First-principles data

wurtzite AlN [#186], vacancy–Sc complex (V(N)–Sc(Al)), charge -1, spin 1, about Cs symmetry, nucleus: Al with 3 N at 1.92 to 1.94 Å, 2.87 Å from the atom with the most spin, mean of 2 alike
functional: PBEsol on HSE06 geometries
remark: the isotropic part lacks core polarization
isotropic component of the aluminum-27 hyperfine interaction: 128 MHz
b(²⁷Al) = (A_∥ − A_iso)/2: 8.13 MHz

corundum (Al2O3), Y–C complex (Y(Al)–C(Al)), charge +2, spin 1/2, about C1 symmetry, nucleus: Al with 6 O at 1.81 to 2.01 Å, 2.01 Å from the atom with the most spin
functional: PBEsol on HSE06 geometries
remark: the isotropic part lacks core polarization
isotropic component of the aluminum-27 hyperfine interaction: -11.4 MHz
b(²⁷Al) = (A_∥ − A_iso)/2: 0.48 MHz